DFT results

1. RbScSnBr₆ (P312): HSE06 calculated smallest valence-to-conduction band gap at the same k-point 3.708 eV
2. In₂GaAlS₄ (I4̄): evGW0@r2SCAN calculated smallest valence-to-conduction band gap at the same k-point 2.891 eV
3. ZrGeO₄ (Cmmm), -1.5% equibiaxial strain in (001): PBEsol calculated smallest valence-to-conduction band gap at the same k-point 1.411 eV
4. In3AlP3As (Cm): HISS calculated smallest valence-to-conduction band gap at the same k-point 2.039 eV
5. Cs3RbAs4H4 (P1), at 2 GPa: r2SCAN calculated smallest valence-to-conduction band gap at the same k-point 0.777 eV
6. LaBiO2S (P3m1): LC-ωPBE calculated smallest valence-to-conduction band gap at the same k-point 8.474 eV
7. ZnSeO4 (I41/a), on the lattice of ZnMoO4: DD-RSH-CAM calculated smallest valence-to-conduction band gap at the same k-point 5.407 eV
8. Rb4Li2BiSb (Amm2): rev-vdW-DF2 calculated smallest valence-to-conduction band gap at the same k-point 0.613 eV